Calculated properties

RbCrV2O7 in P2/c, (100) surface / r2SCAN+U / ionisation energy 3.96 eV
FeBrCl in Cmc2<sub>1</sub>, no. 36 / r2SCAN+U+rVV10 / ρ<sub>calc</sub> 4.02 g/cc / E<sub>hull</sub> (compound itself excluded from the hull) 10 meV/atom
pilsenite (Bi<sub>4</sub>Te<sub>3</sub>) / r2SCAN+D4 / net magnetic moment μ 0.00 Bohr magnetons per atom
Li<sub>2</sub>Tl<sub>2</sub>GeTe<sub>4</sub> in Fmm2, no. 42 / r2SCAN+rVV10 / ρ<sub>calc</sub> 6.39 g/cc / E<sub>hull</sub> (compound itself excluded from the hull) 21 meV/atom / cohesive energy E<sub>c</sub> 2.98 eV per atom